With HSE06, we obtain for K2BrI (P4/mmm) a formation energy of -1.79 eV/atom.

Calculations on HfMoSe₃Te (No. 6) with HSE06 (remark: doubtful: it includes the strain energy of another functional's geometry) yield a formation energy of -0.84 eV/atom.

Calculations on Sn₂VS₃Te₃ (No. 156) with SCAN (remark: doubtful: it includes the strain energy of another functional's geometry) yield a formation energy of -0.33 eV/atom.

With r²SCAN, we obtain for SnZn₅S₂Se₄ (No. 12) a formation energy of -0.55 eV/atom.